crystal; space group; system; functional; remark; computed band gap [eV]; experiment
Li6AsBi; P-6m2; -; HSEsol; -; 0.65; -
Ge4SeTe3; Pm; at 4 GPa; evGW0@r²SCAN; doubtful: the gap is so narrow that the bands may be crossed or inverted; 0.12; -
Ni5AuCu4Bi2; Cm; -; HSE; -; 0.00; -
periclase (magnesia); -; -; HSE; -; 6.39; band gap = 7.7 eV (approximate)
Sn3Pb3C4Ge2; Pmm2; ε = -3% along [100], all other strain components zero; HSE; -; 0.00; -
TiMnPtZn; I-4m2; -; AM05; -; 0.00; -
TlCu2InCl6; R-3; ε = -2.25% along [11-20], all other strain components zero; N12; -; 1.50; -
TaPtSi; Pnma; +1.5% biaxial strain in the (001) plane, other dimensions held; TASK; -; 0.00; -
Hf3NbN4; Pmmm; -; GGA-PBEsol; -; 0.00; -
C2H4FNS; P-1; 2 GPa; rSCAN; -; 2.95; -
BaLuP2O8; P-3m1; -; TM; -; 0.00; -
W2Mo2SSe7; P3m1; +0.5% biaxial strain in the (0001) plane; HSE06@PBE; -; 0.96; -
Ta2Sn3S10; P-3m1; in the unit cell of Ta2Sn3Se10; HSE06+D3(BJ); -; 0.00; -
PdCo2Sn4; C2/m; -0.8% biaxial strain in the (100) plane; HISS; -; 0.00; -
CrRhNi2; I-4m2; -; GGA-PBEsol; -; 0.00; -
C13H6F4O4Te; P212121; -; DD-RSH-CAM; -; 4.62; -